Simulation summary

1. hydroxylated w-ZnO(0001) with a bridging OH coverage of 5.6 nm⁻², surface O atom (bonded to H and Zn, and to Sn of the adsorbate; donating an H bond to O; 0.6 Å above the adsorbate-free surface's top heavy atom) beside the adsorbed product of the step O-SnCl3* + H2O → O-SnCl2(OH)* + HCl (earlier: SnCl4 binds at O-H and loses Cl as HCl), coverage 0.92 per nm²: r2SCAN ΔSCF on r2SCAN+rVV10 geometries (remark: its lab check passed, but had no case like this; the slab has an unscreened polarization field; the product may have lower forms) final-state contribution to the O 1s core-level shift relative to the substrate peak 0.74 eV